{"compound": "second transition state in the aqueous cleavage of the Si-O bond of Si(OSiH3)(OH)2-OSiH3 (a cluster model of SiO2) by acetic acid", "system": "3 further explicit waters, etchant at 1 mol/L, associative path; at this point: H transfer", "method": "B3LYP-D4/C-PCM", "Si–O distance to the leaving group [Å]": 1.808, "magnitude of the imaginary vibrational frequency [1/cm]": 521}
{"compound": "Si(100)(2×1)-Cl (one Cl atop each dimer atom) with 5.1 F per nm² substituted for Cl", "system": "removal of one surface atom as SiF4(g), 1.18 nm² cell", "method": "RPBE//r²SCAN+rVV10", "remark": "not checked against measurements; an upper bound", "lowest removal energy found among the sites, with any ligands supplied by the surface [eV]": 3.36}
{"compound": "gas-phase dissociation Ru(MeCp)(dmpd)⁺ → Ru(MeCp)⁺ + dmpd", "system": "dmpd: 2,4-dimethylpentadienyl", "method": "ωB97M-V//ωB97X-D3(BJ)", "remark": "not checked against measurements", "reaction energy for dissociation at 0 K [eV]": 4.14}
{"compound": "the gas-phase reaction WOF4 → WOF3 + F", "method": "a collision-limit estimate on r²SCAN-D4//PBE0-D3(BJ) with Lindemann falloff", "remark": "not checked against measurements", "lg(k_upper / s⁻¹) at 300 °C, 100 Pa of N2": -31.9}
{"compound": "pair of neutral F and Os atoms in vacuum", "system": "lowest electronic state found, spin-unrestricted", "method": "scalar-relativistic ωB97M-V", "remark": "unlike r2SCAN's", "number of spin-up minus spin-down electrons with the atoms 0.6 Å apart": 1}
{"compound": "wurtzite-phase AlN (0001) layer between two grounded Ti-terminated TiN (111) contacts", "system": "8 cation planes thick, rock-salt TiN strained to fit the film, abrupt single-domain model", "method": "LDA on r²SCAN+rVV10 geometries", "remark": "not checked against measurements; sensitive to spin", "out-of-plane electric field in the film (negative when opposite to the polarization) [MV/cm]": 1.5}
{"compound": "the gas-phase dissociation SiF2(NH3)⁺ → SiF2⁺ + NH3", "method": "ωB97M-V//ωB97X-D3(BJ)", "remark": "not checked against measurements", "reaction energy for dissociation at 0 K [eV]": 3.28}
{"compound": "adsorbed GeH4 on bare Ir(111)", "system": "coverage 0.98 per nm², reacted: split into GeH (on Ir) and 3 × H (on Ir), 3 Ge-H bonds opened", "method": "r²SCAN+rVV10", "summed Bader charge over the original adsorbate atoms [e]": 0.29, "Δφ upon adsorption [eV]": -0.67}
{"compound": "the aqueous reaction H2O2 + Si2H6 → H2O + SiH2(OH)(SiH3)", "system": "undissociated molecules at 1 mol/L in pure water, no explicit solvent", "method": "ωB97M-V/SMD//B3LYP-D4", "remark": "checked against only a few measurements", "G(products) − G(reactants) at 25 °C [kJ/mol]": -406.1, "reaction energy (electronic, no ZPE or thermal corrections) [kJ/mol]": -423.4}
{"compound": "adsorbate-free W(110)", "system": "O atom (bonded to C, and to W of the surface) of intact adsorbed CO, coverage 0.88 per nm²", "method": "PBEsol ΔSCF on r²SCAN+rVV10 geometries", "remark": "not checked against measurements", "ΔEB(O 1s) relative to C-bonded O in CO gas with the surface's pre-adsorption work function added [eV]": -6.67}
{"compound": "polar orthorhombic (space group No. 29) Hf0.5Zr0.5O2 co-substituted with Y (6.25% of cation sites) and Ga (6.25% of cation sites) plus compensating O-site vacancies (3.12% of O sites)", "system": "stress-free, one quasi-random Hf14Zr14Y2Ga2O62 cell", "method": "HSE06 on r²SCAN+rVV10 geometries", "remark": "not checked against measurements", "calculated bandgap energy (counting any defect levels) [eV]": 5.13}
{"compound": "the gas-phase reaction HfI4 + SiH(NH2)3 → HfHI3 + SiI(NH2)3", "system": "second reactant: a molecular model of a hydride on nitride; surface modeled: silicon nitride", "method": "CCSD(T)//ωB97X-D3(BJ)", "remark": "not checked against measurements", "enthalpy change from reactants to products at 298 K [kJ/mol]": 100.9}
{"compound": "4H-silicon carbide", "system": "defect pair of an O interstitial defect and an O interstitial defect, 4H polytype, charge -1, spin 1/2, about C1 symmetry", "method": "HSE06", "remark": "this charge is never the stable one", "net unpaired spin on all carbon atoms combined [electrons]": 0.62, "net unpaired spin on all oxygen atoms combined [electrons]": 0.28, "net unpaired spin on all silicon atoms combined [electrons]": 0.10}
{"compound": "bulk solid phase of ZnF2", "space_group": "P42/mnm", "system": "etch reaction ZnF2(s) + CO(g) → ZnF2(CO)(g)", "method": "r²SCAN+rVV10", "overall ΔE per removed atom [eV]": 2.57}
{"compound": "short-circuited Al(111)/wurtzite GaN(0001)/Al(111) capacitor", "system": "8 cation planes thick, fcc Al strained to fit the film, single domain", "method": "r²SCAN+rVV10", "remark": "not checked against measurements", "bulk value of the average out-of-plane cation–anion polar shift [Å]": 0.64}
{"compound": "AlH2(N(CH3)2) on the Al-terminated Al3Ti(110) surface", "method": "rev-vdW-DF2", "remark": "some starts fell apart, so it may be short-lived", "shortest Al_ads–Al_surf distance [Å]": 2.70, "minimum adsorbate–surface Al–Ti distance [Å]": 2.80, "minimum adsorbate–surface N–Al distance [Å]": 2.01, "minimum adsorbate–surface H–Al distance [Å]": 1.75, "adsorbate Al–N bond length [Å]": 2.00, "adsorbate C–N bond length [Å]": 1.48}
{"compound": "regular Hf-O bond near the a-HfO2/a-In3GaZn2O8 interface", "system": "0.8 Å into the amorphous HfO2 from interface 1, total charge 0, reaction: Hf-O + H2 → Hf-H + H-O", "method": "r²SCAN", "remark": "one path at one site in one model; not checked against measurements", "relative energy of the initial state (zero: separated neutral site and H2 gas molecule) [eV]": 1.00, "saddle-point energy relative to the neutral site and H2 at infinite separation [eV]": 1.54, "final-state energy relative to the isolated neutral site and gas-phase H2 [eV]": 1.10}
{"compound": "β-Si3N4(0001) with 6.0 NH2 and 6.0 NH per nm², after replacing 0.7 NH2 per nm² by Br", "system": "1.50 nm² cell", "method": "HSE06//r²SCAN+rVV10", "E_HOMO of the slab's top half (vs. vacuum level) [eV]": -5.31, "E_CBM − E_vac for the slab's top half [eV]": -0.72}
{"compound": "gas-phase reaction Ga(acac) + H2O → Ga(OH) + Hacac", "system": "acac: acetylacetonato", "method": "ωB97M(2)//PBE0-D3(BJ)", "remark": "not checked against measurements", "reaction enthalpy change, ΔH_rxn (298 K) [kJ/mol]": 52.9}
{"compound": "GaN with 41.7% cation-site Sc doping in the layered-hexagonal (h-BN-type) phase, layers held planar", "system": "clamped to the wurtzite phase's (0001) plane at -3% biaxial strain, one quasi-random Ga28Sc20N48 cell", "method": "r²SCAN+rVV10", "Q_Bader(Ga), mean [e]": 1.65, "Q_Bader(Sc), mean [e]": 1.87, "Q_Bader(N), mean [e]": -1.74}
{"compound": "amorphous In-Ga-Zn oxide (In:Ga:Zn = 10:1:1)", "system": "In atom (with a share of the trapped electrons; neighbours O at 2.07, 2.16, 2.25 and 2.55 Å; nearest metal Ga at 2.57 Å; 5.26 Å from the defect) at interstitial H (charge -1; as a hydroxyl; nearest metals In at 2.6 Å, Ga at 2.7 Å, In at 2.7 Å, In at 3.1 Å and Zn at 3.2 Å)", "method": "LAK ΔSCF on r²SCAN geometries", "remark": "not checked against measurements; a learned potential made the glass; metals trap two of the electrons, and in HSE06 such forms are almost never as stable as charge +1; includes a lasting rearrangement of the glass; without the cell's charged background, about 0.2 eV higher per unit of positive charge", "indium 3d core-level binding energy minus its mean value in the film without defects [eV]": -0.19}
{"compound": "amorphous mixed oxide of indium, gallium and zinc in the atomic proportions 1:1:2", "system": "O atom (bonded to 1 In, 1 Ga and 1 Zn; 3.83 Å from the defect) at interstitial H (charge -1; as H on metal; nearest metals In at 1.8 Å, In at 2.0 Å, In at 2.9 Å, Zn at 3.0 Å and Zn at 3.0 Å)", "method": "LAK on r²SCAN geometries", "remark": "such values missed their lab check; a learned potential made the glass; usually not the lowest form at this charge; includes a lasting rearrangement of the glass", "nuclear quadrupole coupling constant C_Q of ¹⁷O [MHz]": 4.95}
{"compound": "hexagonal gallium nitride", "system": "Li-on-Ga substitution, net spin 1 μB at charge -1 and 0 μB at charge -2", "method": "HSE06", "remark": "the carrier changes its orbital on the way; from an extrapolated curve; such barriers missed their lab check, and real ones can be far lower", "classical barrier for hole capture at charge state -2 (configuration-coordinate diagram) [eV]": 0.16}
{"compound": "amorphous In-Zn oxide (In:Zn = 2:1)", "system": "Zn atom (bonded to 4 O; 3.98 Å from the defect) at an O vacancy holding one H (charge +1; as H on metal; the missing O was bonded to 3 In; nearest metals In at 2.0 Å, In at 2.1 Å, In at 2.8 Å, In at 3.3 Å and In at 3.7 Å)", "method": "r²SCAN", "remark": "not checked against measurements; a learned potential made the glass; without the cell's charged background, about 0.2 eV higher per unit of positive charge; with the core hole its sign may differ", "initial-state ΔBE(Zn 1s) vs. the Zn mean in the defect-free film [eV]": 0.35, "change in the atom's initial-state Zn 1s binding energy on introducing the defect [eV]": 0.23}
{"compound": "amorphous In-Ga-Zn oxide (In:Ga:Zn = 2:1:2)", "system": "In atom (bonded to 5 O at 2.07 to 2.20 Å), defect-free, quenched sample 4", "method": "r²SCAN with semicore states", "remark": "such values missed their lab check, which had only other elements; a learned potential made the glass", "¹¹⁵In nuclear quadrupole coupling constant (C_Q) [MHz]": -156}
{"compound": "an isolated pair of neutral Li and Te atoms", "system": "lowest electronic state found, head-on collision, by centre-of-mass energy", "method": "scalar-relativistic PBE0", "remark": "not checked against measurements", "r_min at 1000 eV [Å]": 0.3369, "r_min at 3000 eV [Å]": 0.2041}
{"compound": "freestanding ZrO2 membrane with (110) faces and 4 cation layers, derived from the centrosymmetric Pbcn polymorph", "system": "indexed on a 5.0 × 5.6 × 5.2 Å cell, with 3 H2O taken up on each face per 39 Å² cell", "method": "r²SCAN+rVV10", "remark": "not checked against measurements; the Pbcn crystal isn't quite a minimum; it may have no barrier to the lower form; only metastable", "ECN of cation layer 1 from each surface, averaged over the two sides": 5.8, "ECN of cation layer 2 from each surface, averaged over the two sides": 6.1}
{"compound": "CO2 adsorbed on RhAl(110) exposing both Al and Rh atoms", "method": "optB88-vdW//rev-vdW-DF2", "remark": "the same calculation in rev-vdW-DF2 missed its lab check on binding energies", "harmonic-oscillator adsorption free energy at 10 Pa, 200 °C [eV]": 0.61, "harmonic-oscillator adsorption free energy at 10 Pa, 300 °C [eV]": 0.86, "harmonic-oscillator adsorption free energy at 10 Pa, 400 °C [eV]": 1.10}
{"compound": "amorphous Al2O3 on an amorphous InGaZnO4 substrate", "system": "O vacancy (charge +2; 6.4 Å into the amorphous InGaZnO4 from the interface; nearest its centre are O at 1.2 Å, Zn at 2.1 Å and Zn at 2.1 Å) in a stack", "method": "PBEsol on HSE06 geometries", "remark": "atoms' shifts narrowly missed their lab check; one small model of the interface; includes a wider rearrangement of the stack; atoms move off their sites; the defect has rebonded away from its first site", "initial-state O 1s core-level shift (CLS) in binding energy due to the defect for a single atom at 2.5 Å from its centre (higher in value of 2 inequivalent sites there) [eV]": 0.78, "initial-state O 1s core-electron binding energy shift (ΔCEBE) induced by the defect on one atom lying 3.0 Å from its centre, the lower in value of 2 classes at that radius [eV]": 0.41, "initial-state O 1s core-level shift (CLS) in binding energy due to the defect for a single atom at 3.0 Å from its centre (higher in value of 2 inequivalent sites there) [eV]": 0.70, "defect-induced initial-state ΔEB(Ga 2p) for one atom at a distance of 3.2 Å from the defect center [eV]": 0.63, "defect-induced initial-state ΔEB(O 1s) for one atom at a distance of 3.4 Å from the defect center [eV]": 0.37, "defect-induced initial-state ΔEB(Ga 2p) for one atom at a distance of 3.5 Å from the defect center [eV]": 0.31}
{"compound": "gas-phase silyl group transfer between InCl3 and Si2H6 producing In(SiH3)Cl2 and SiH3Cl", "method": "ωB97X-D3(BJ)", "first reactant's reacting In–Cl bond length [Å]": 2.28, "Mayer bond order of the first reactant's reacting indium–chlorine bond": 1.06, "Hirshfeld atomic charge on indium in reactant 1 [e]": 0.67, "interatomic distance of the second reactant's Si–Si bond involved in the reaction [Å]": 2.33, "Mayer bond order for the Si-Si bond of the second reactant that undergoes reaction": 0.95, "Hirshfeld charge of the reacting Si atom in the second reactant [e]": 0.2}
{"compound": "pair of neutral Xe and Ba atoms in vacuum", "system": "lowest electronic state found, relative to the separate atoms", "method": "scalar-relativistic ωB97M-V", "remark": "not checked against measurements", "potential energy of interaction with the atoms 0.35 Å apart [eV]": 10636.3, "potential energy of interaction with the atoms 0.4 Å apart [eV]": 7368.8, "potential energy of interaction with the atoms 0.45 Å apart [eV]": 5274.3, "potential energy of interaction with the atoms 0.5 Å apart [eV]": 3837.9, "potential energy of interaction with the atoms 0.6 Å apart [eV]": 2110.5, "potential energy of interaction with the atoms 0.7 Å apart [eV]": 1289.1}
{"compound": "reaction CH3N(C)CH2CN(CH3)CH3* + O* → CH3N(C)CH2CN(CH2)CH3* + OH* on the Ni(111) surface", "method": "r²SCAN+rVV10//rev-vdW-DF2", "remark": "not checked against measurements", "energy of reaction with all species adsorbed separately [eV]": 0.02}